Simulation summary

Task: estimate the r2SCAN meta-GGA result for Mg2PtSi2 in P4/mbm.
Answer: wavelength (dip in reflectance) 410 nm and reflectance (dip in reflectance) 42 %

Task: estimate the r2SCAN meta-GGA result for AuCaScZn in P4mm.
Answer: mean Bader charge (Ca) 1.34 e, mean Bader charge (Sc) 1.55 e, mean Bader charge (Au) -1.69 e and mean Bader charge (Zn) -1.20 e

Q: What does r2SCAN meta-GGA give for Ag5Zn3 in P4/mmm?
A: The states at the Fermi level per eV per atom of its element (Ag 4d) is 0.040 and the states at the Fermi level per eV per atom of its element (Zn 3d) is 0.005.

Q: What does r2SCAN meta-GGA give for cubic perovskite H3PdSr?
A: The reflectance (450 nm) is 15 %, the reflectance (550 nm) is 13 %, the reflectance (633 nm) is 86 % and the reflectance (650 nm) is 87 %.

Task: estimate the r2SCAN meta-GGA result for Au2Ca7Pt2 in Imm2.
Answer: elastic constant (C11) 66.6 GPa, elastic constant (C12) 39.2 GPa, elastic constant (C13) 39.7 GPa, elastic constant (C22) 59.8 GPa, elastic constant (C23) 28.5 GPa and elastic constant (C33) 64.7 GPa

Task: estimate the r2SCAN+rVV10 result for BiCsPd2 in Pmmn.
Answer: states at the Fermi level per eV per atom of its element (Pd 4d) 0.42, states at the Fermi level per eV per atom of its element (Bi 6s) 0.040 and states at the Fermi level per eV per atom of its element (Bi 6p) 1.03

Q: What does r2SCAN meta-GGA give for Sr2TiSnO6 in C2/m?
A: The mean electron mass is 1.80 m_e.

Q: What does r2SCAN shifted to the HSE06 gap+SOC give for AcClTe in P4/nmm?
A: The refractive index at long wavelengths is 2.52, the electronic permittivity is 6.35, the refractive index at 589 nm is 2.72, the birefringence at long wavelengths is 0.142, the birefringence at 589 nm is 0.226 and the onset of direct absorption at 1 per μm is 2.04 eV.